Calculated properties

thermal atomic layer deposition of nickel on Ni(111) from cyclopentadienylnickel nitrosyl and then O3, doses: 10 Pa for 2 s then 100 Pa for 10 s, with 5 s purges
functional: a mean-field microkinetic model on rev-vdW-DF2 (worse than guessing on published processes)
remark: this model missed its lab check; the growth of metal is probably false, as such processes give oxides; may miss an oxide, with no Hubbard U; the model has no sink for the precursor's carbon, so any that stays limits growth; saturation is unsure, as dense layers rebuild the surface; no growth of Ni, with solid NiO favoured; that may be false, as this functional puts deposition too far uphill
net Ni growth per cycle (100 °C): 0.00 atoms/nm²

thermal ALD of NiSi on Ni/Si-terminated NiSi(111) from NiCp2, then SiH4, then H2, doses: 10 Pa for 2 s then 100 Pa for 10 s then 100 Pa for 10 s, with 5 s purges
functional: a mean-field microkinetic model on RPBE//rev-vdW-DF2 (worse than guessing on published processes)
remark: this model missed its lab check; the model has no sink for the precursor's carbon, so any that stays limits growth; no growth of NiSi; that may be false, as this functional puts deposition too far uphill
net Ni growth per cycle (300 °C): 0.00 atoms/nm²
net Si growth per cycle (300 °C): 0.044 atoms/nm²

thermal ALD cycle Ni(CH2CHCH2)2 → purge → SiCl4 → purge → H2 → purge for NiSi2 on the Si-terminated (111) surface of NiSi2, doses: 10 Pa for 2 s then 100 Pa for 10 s then 100 Pa for 10 s, with 5 s purges
functional: a mean-field microkinetic model on rev-vdW-DF2 (worse than guessing on published processes)
remark: this model missed its lab check; growth from the precursor alone may be false; the model has no sink for the precursor's carbon, so any that stays limits growth; saturation is unsure, as dense layers rebuild the surface; no growth of NiSi2; that may be false, as this functional puts deposition too far uphill; not yet steady
net Ni growth per cycle (100 °C): 0.053 atoms/nm²
net Si growth per cycle (100 °C): 0.026 atoms/nm²

thermal ALD of NiAl on Al/Ni-terminated NiAl(110) from Ni(tmeda)Cl2, then Al(C2H5)3, doses: 10 Pa for 2 s then 100 Pa for 10 s, with 5 s purges, tmeda: tetramethylethylenediamine
functional: a mean-field microkinetic model on optB88-vdW//rev-vdW-DF2 (worse than guessing on published processes)
remark: this model missed its lab check; the model has no sink for the precursor's carbon, so any that stays limits growth; self-limited growth, off the film's composition, with solid C favoured; not yet steady
net Ni growth per cycle (100 °C): 2.2 atoms/nm²